Compound; System; Functional; Remark; Enthalpy change on sublimation at 298 K [kJ mol⁻¹]
sublimation 1/2 Ag2(thd)2(PEt3)2(s) → AgC17H34O2P(g); molecular crystal, space group P-1, 2 formula units per primitive cell; r2SCAN-D4//rev-vdW-DF2; the same calculation in rev-vdW-DF2 missed its lab check on differences between like compounds; 136.2